- 8H-SiC, uniaxial strain ε = -1.6% along [1-100]: Tersoff (force field) ΔE vs. the undeformed cell 4.114 meV/atom, uniaxial stress (tension positive) -8.181 GPa
- ScAlO3 in No. 12: PBEsol (remark: doubtful: it includes the strain energy of another functional's geometry) formation energy from the elements -3.25 eV per atom
- LaScAl2O6 in P4/mmm, at 5 GPa: PBE ΔV/V -2.391 %
- CrI2 in No. 4, under biaxial strain of +4.5% in the (010) plane, other dimensions fixed: SCAN (remark: doubtful) electron effective mass m* 1.41 m_0
- NbReS3Se in P3m1: PBE+D3(BJ) density 6.804 g/cc, mean distance to the closest neighbouring atom 2.446 angstrom, unit-cell parameter a 3.292 angstrom, unit-cell parameter c 11.81 angstrom, average distance from the Nb site to its 6 nearest neighbors 2.515 angstrom
- Zn6P3As in R-3m: PBEsol cell volume per atom 18.3 Å³ per atom
- TaWMoAl in No. 216: LDA DOS within ~0.2 eV of EF 1.022 states/eV per atom, mean Fermi speed 3.759 10⁵ m/s
- Pt3Cd3Sn2 in No. 6, (001) biaxial strain, ε = -1%: PBEsol longest Pt bond length in the first coordination shell 3.541 angstrom, strain along the (001) plane normal 1.944 %
- Pr4NiIn in F-43m: PBE formation energy from the elements -0.29 eV per atom
- CaSc2Sn2 in No. 99, pressure: 8 GPa: HSE06 calculated band gap 0.00 eV
- HfZrN2F2 in No. 115, uniaxial strain ε = +3% along [110]: PBEsol average lateral strain -0.524 %
- ZrTiSi2 in Pmn21, +2.4% biaxial strain in the (001) plane: PET-OMat-S (machine-learned potential) ΔE vs. the undeformed cell 16.33 meV/atom, mean in-plane stress (negative in compression) 6.376 GPa
- CrMoN2 in No. 156: PW91 (remark: doubtful: it includes the strain energy of another functional's geometry) formation energy from the elements -0.66 eV per atom
- Pd3Au3In2 in No. 166: rev-vdW-DF2 calculated band gap 0.00 eV
- PdAu2Sn2Sb in P-4m2: LDA density 10.70 g/cc, mean distance to the closest neighbouring atom 2.781 angstrom, unit-cell parameter a 4.598 angstrom, unit-cell parameter c 6.311 angstrom, average distance from the Sn site to its 4 nearest neighbors 2.788 angstrom
- NaLa2FeO6 in No. 148, under biaxial strain of +2% in the (11-20) plane, other dimensions fixed: LAK magnetic moment per atom 0.30 μ_B/atom